Calculated properties

When hexagonal LaAg2 [P6/mmm, hexagonal] is calculated with DFT-r2SCAN, the near-Fermi-level density of states (DOS, window half-width ≈ 0.2 eV) is 0.798 states/eV per atom and the Fermi-surface average of vF is 4.605 10⁵ m/s.
We ran DFT-PBEsol on monoclinic CoNiAl2 [Pm, monoclinic] (ε_biax = -1.6% in the (001) plane) and found that its near-Fermi-level density of states (DOS, window half-width ≈ 0.2 eV) is 0.646 states/eV per atom, its spin polarisation in the vicinity of the Fermi level is -11.37 %, its maximum local spin moment is 0.474 μ_B, its E(ε) − E(0) is 6.942 meV/atom and its average in-plane stress (tensile positive) is -5.825 GPa.
When orthorhombic AgInBi [Imm2, orthorhombic] (uniaxially strained by +1% along [010]) is calculated with DFT-PBEsol, the near-Fermi-level density of states (DOS, window half-width ≈ 0.2 eV) is 0.434 states/eV per atom, the Fermi-surface average of vF is 9.347 10⁵ m/s and the uniaxial stress (tension positive) is 0.321 GPa.
When rhombohedral Ni2H [R-3m, rhombohedral] (uniaxially strained by -1% along [0001]) is calculated with DFT (LDA), the near-Fermi-level density of states (DOS, window half-width ≈ 0.2 eV) is 1.174 states/eV per atom, the Fermi-surface average of vF is 2.128 10⁵ m/s, the spin polarisation in the vicinity of the Fermi level is -42.94 % and the maximum local spin moment is 0.184 μ_B.